Computed values

Within r2SCAN, amorphous Ge20Si5Se45Te30 (remark: a learned potential made the glass) is found to have a static dielectric constant of 12.7.
Within r2SCAN, amorphous Sb33As18Se49 (remark: a learned potential made the glass) is found to have a static dielectric constant of 26.1.
non-crystalline SiB2.778C6.222N1.111 (mass density 3.165 g cm⁻³) was studied in r2SCAN (remark: a learned potential made the glass), where its static dielectric constant equals 14.1.
Within r2SCAN, non-crystalline Zr-W-Hf-Te-O (cation ratio Zr:W:Hf:Te = 50:29:12:9) (remark: a learned potential made the glass) is found to have a static dielectric constant of 14.5.